First-principles data

According to r2SCAN, the (10-10) facet of SnCo3Nb2 (P63/mmc, #194) (d_slab = 12.9 Å) has a N(E) within ~0.2 eV of EF of 1.190 states/eV per atom.
At the PBEsol level, the (110) facet of Pt8Ir (I4/mmm, #139) (d_slab = 17.6 Å) shows a N(E) within ~0.2 eV of EF of 1.765 states/eV per atom.
According to r²SCAN+SOC, the (110) surface of Ba5Ag (P4/mmm) (5.9 Å film) has a N(E) within ~0.2 eV of EF of 1.294 states/eV per atom.
According to LDA, TiPtGe2 (Pmc21) has a N(E) within ~0.2 eV of EF of 0.581 states/eV per atom.
According to r²SCAN+rVV10, ZrFeSb (P63mc) has a N(E) within ~0.2 eV of EF of 0.462 states/eV per atom, a spin polarization near the Fermi level of -20.64 % and a largest local magnetic moment (spin contribution) of 2.102 Bohr magnetons.
According to PBEsol, Al3PdRh2Zr3 (P-62m, #189) has a N(E) within ~0.2 eV of EF of 0.494 states/eV per atom.
At the SOGGA level, the (10-10) facet of GaPdMg (P-62m, #189) (d_slab = 14.9 Å) shows a N(E) within ~0.2 eV of EF of 0.363 states/eV per atom.
At the r2SCAN level, a (101) film of CoFe4Si (roughly 11 angstroms thick, using the ordered phase's crystallographic axes) shows a N(E) within ~0.2 eV of EF of 0.497 states/eV per atom, a spin polarization near the Fermi level of -35.42 % and a largest local magnetic moment (spin contribution) of 3.128 Bohr magnetons.
According to HSE06, the (010) surface of HfTiBi (Pnma) (7.6 Å film) has a N(E) within ~0.2 eV of EF of 0.801 states/eV per atom.
At the LDA level, the (100) surface of VPd2NiGe2 (P21/m) (12.4 Å film) shows a N(E) within ~0.2 eV of EF of 0.716 states/eV per atom.
According to r2SCAN, the (110) facet of Al2Au7Mg (I4/mmm, #139) (d_slab = 6.4 Å) (remark: doubtful) has a N(E) within ~0.2 eV of EF of 0.272 states/eV per atom.
At the HSE06 level, Ag3Sn (Imm2) shows a N(E) within ~0.2 eV of EF of 0.245 states/eV per atom and a ⟨vF⟩ of 11.41 10⁵ m/s.
At the LDA level, the (010) surface of La3Al3Si (Imm2) (6.6 Å film) shows a N(E) within ~0.2 eV of EF of 0.962 states/eV per atom.
At the r²SCAN+rVV10 level, the (110) facet of CuPt5Co4 (P4/mmm, #123) (d_slab = 7.6 Å) shows a N(E) within ~0.2 eV of EF of 0.835 states/eV per atom, a spin polarization near the Fermi level of -50.16 % and a largest local magnetic moment (spin contribution) of 2.275 Bohr magnetons.
At the PBEsol+SOC level, MnCaSb2 (P4/nmm, #129) (remark: not the ground state) shows a N(E) within ~0.2 eV of EF of 0.646 states/eV per atom, a largest local magnetic moment (spin contribution) of 3.089 Bohr magnetons and a magnitude of the largest atomic orbital magnetic moment of 0.034 Bohr magnetons.
According to LDA, the (100) facet of ZnAg2Ca3 (Cmmm, #65) (d_slab = 12.8 Å) has a N(E) within ~0.2 eV of EF of 0.832 states/eV per atom.
According to r2SCAN, the (001) surface of Cr2Al3 (P4132) (6.5 Å film) (remark: doubtful) has a N(E) within ~0.2 eV of EF of 0.560 states/eV per atom, a spin polarization near the Fermi level of -4.65 % and a largest local magnetic moment (spin contribution) of 3.091 Bohr magnetons.
At the HSEsol level, the (10-11) facet of Ir2RuY4 (R-3m, #166) (d_slab = 8.1 Å) shows a N(E) within ~0.2 eV of EF of 0.489 states/eV per atom.
According to LDA, AlGaHf (P4/nmm, #129) has a N(E) within ~0.2 eV of EF of 0.372 states/eV per atom, a G_Hill of 55.42 GPa, a VRH-averaged elastic modulus E of 145.0 GPa, a c11 of 199.8 GPa, a c12 of 128.2 GPa and a c13 of 56.51 GPa.
At the r2SCAN level, the (110) facet of AuPdYMg (F-43m, #216) (d_slab = 4.8 Å) shows a N(E) within ~0.2 eV of EF of 0.542 states/eV per atom.
According to HSE06, the (10-10) surface of TiNi2 (P63/mmc) (4.1 Å film) has a N(E) within ~0.2 eV of EF of 0.854 states/eV per atom.
According to r²SCAN+SOC, TaWCN (P-6m2) has a N(E) within ~0.2 eV of EF of 0.156 states/eV per atom.
According to PBEsol, the (111) facet of Pt3Mg (Pm-3m, #221) (d_slab = 9.0 Å) (remark: doubtful) has a N(E) within ~0.2 eV of EF of 0.890 states/eV per atom.
According to TASK, a (110) film of SnPd2Y (approximately 7 Å thick) has a N(E) within ~0.2 eV of EF of 0.342 states/eV per atom.
At the optB88-vdW level, the (111) surface of L12 TaRh3 (Pm-3m) (17.8 Å film) shows a N(E) within ~0.2 eV of EF of 0.743 states/eV per atom.
At the HSE06 level, the (10-11) surface of Ta6Zn7 (R-3m) (12.8 Å film) shows a N(E) within ~0.2 eV of EF of 0.496 states/eV per atom.
At the r²SCAN+rVV10 level, the (110) facet of NiAs-type SnIr (d_slab = 10.4 Å) shows a N(E) within ~0.2 eV of EF of 0.375 states/eV per atom.
According to HSE03, the (010) facet of Sn3Pd2RhY2La (Amm2, #38) (d_slab = 6.5 Å) has a N(E) within ~0.2 eV of EF of 0.431 states/eV per atom.
At the r2SCAN level, the (101) surface of Ti3Ru2 (P4/mmm) (9.0 Å film) shows a N(E) within ~0.2 eV of EF of 0.743 states/eV per atom.
At the HISS level, the (100) facet of IrSi (P21/c, #14) (d_slab = 16.8 Å) shows a N(E) within ~0.2 eV of EF of 0.173 states/eV per atom.
At the HSE06 level, the (001) facet of SnNb2 (I4/mmm, #139) (d_slab = 9.1 Å) shows a N(E) within ~0.2 eV of EF of 0.698 states/eV per atom.
At the PBEsol level, the (100) facet of Co2TmB2C (I4/mmm, #139) (d_slab = 3.5 Å) shows a N(E) within ~0.2 eV of EF of 1.991 states/eV per atom, a spin polarization near the Fermi level of -75.40 % and a largest local magnetic moment (spin contribution) of 1.371 Bohr magnetons.